Simulation summary

- reduced-density amorphous InGaZnO₄ (ρ = 4.75 g cm⁻³), O atom (neighbours Ga at 1.78 Å (which has 4 O), Zn at 2.03 Å (4 O), In at 2.07 Å (4 O)), defect-free, quenched sample 3, 1 eV broadening, energy scale calibrated to ZnO's measured peak: LAK with a full core hole on r2SCAN geometries (remark: such values missed their lab check; a learned potential made the glass) onset energy of the oxygen K-edge NEXAFS spectrum at the 0.25 Mb level 531.73 eV, centroid energy of the O K-edge absorption spectrum between 528 and 548 eV 538.60 eV, 1st peak energy in O K-XANES (of 3 peaks) 533.5 eV, absorption peak position E_peak at the O K edge (peak 2 of 3) 536.0 eV, O K-edge XAS peak energy E_peak (3rd of 3) 544.2 eV